First-principles data

Calculations on CsAlH4 (space group I41/amd) with DFT-HSE06 yield a theoretical lowest direct bandgap of 5.56 eV.

With DFT-r2SCAN, we obtain for AgYO2 (space group R-3m, rhombohedral) a theoretical lowest direct bandgap of 3.53 eV.

Calculations on Ba4NTe2Cl (space group P4mm) with DFT-HSE06 yield a theoretical lowest direct bandgap of 1.68 eV.

Calculations on Na3YO2(OH)2 (space group R-3m) with DFT-HSE06 yield a theoretical lowest direct bandgap of 5.50 eV.

Calculations on Li2NaSb (space group Fm-3m, cubic) with DFT-HSE06 yield a theoretical lowest direct bandgap of 2.47 eV.

With DFT-r2SCAN, we obtain for Ac2O2(SO4) (space group C2/c) a theoretical lowest direct bandgap of 5.57 eV.

Calculations on cubic perovskite cesium calcium chloride (space group Pm-3m, cubic) with DFT-HSE06 yield a theoretical lowest direct bandgap of 6.98 eV.

With DFT-HSE06, we obtain for defect chalcopyrite cadmium thiogallate a theoretical lowest direct bandgap of 3.30 eV. When it is measured, the smallest direct gap is 3.25 eV (thiogallate, 300 K, forbidden transition, optical).

With DFT-PBEsol, we obtain for sodium lanthanum sulfide (space group R-3m, rhombohedral) a theoretical lowest direct bandgap of 2.87 eV.

Calculations on CuKTe (space group P4/nmm, tetragonal) with r2SCAN+rVV10 yield a theoretical lowest direct bandgap of 1.00 eV.

With DFT-HSE06, we obtain for β-ZnPrPO (space group R-3m, rhombohedral) (remark: 4f levels left out) a theoretical lowest direct bandgap of 1.98 eV.

Calculations on BeCdO2 (space group Pna2_1, orthorhombic) with DFT-HSE06 yield a theoretical lowest direct bandgap of 3.13 eV.